{"compound": "MgZrFe4", "space_group": "No. 216", "method": "MS0", "net moment [μB per atom]": 1.11}
{"compound": "SrNaN", "space_group": "I4mm", "method": "r2SCANh", "calculated band gap [eV]": 1.28}
{"compound": "WPt2Ni", "space_group": "No. 139", "system": "with the lattice vectors of WRu2Ni", "method": "LDA", "density of states within about 0.2 eV of the Fermi level [states/eV per atom]": 0.660, "mean Fermi velocity [10⁵ m/s]": 3.562, "largest spin moment on one atom [μB]": 0.000}
{"compound": "NbPt", "space_group": "No. 51", "system": "uniaxial strain ∥ [001]: +1.6%, transverse dimensions constant", "method": "PBEsol", "density of states within about 0.2 eV of the Fermi level [states/eV per atom]": 0.861, "mean Fermi velocity [10⁵ m/s]": 4.003, "energy relative to the unstrained cell [meV/atom]": 5.218, "uniaxial stress, positive in tension [GPa]": 6.381}
{"compound": "SrAg2Au", "space_group": "No. 160", "method": "HSE06", "calculated band gap [eV]": 0.00}
{"compound": "zinc gallate", "space_group": "No. 74", "method": "PET-OMat-S (machine-learned potential)", "bulk modulus [GPa]": 170, "lab value": "ZnGa2O4 (spinel, Fd-3m): bulk modulus 233 GPa"}
{"compound": "Mn2CoGe", "space_group": "No. 216", "system": "[110], [001] shear strain component = +1.5%", "method": "MACE-MPA-0 (machine-learned potential)", "remark": "without LO-TO splitting", "top optical phonon [cm⁻¹]": 247}
{"compound": "Li2GeSe2Te", "space_group": "No. 44", "system": "+1.5% equibiaxial strain in (001)", "method": "PBEsol", "remark": "without LO-TO splitting", "top optical phonon [cm⁻¹]": 367}